DFT results

[r²SCAN0] AuCs₃C₄N₄ in R3c: volume = 25 Å³ per atom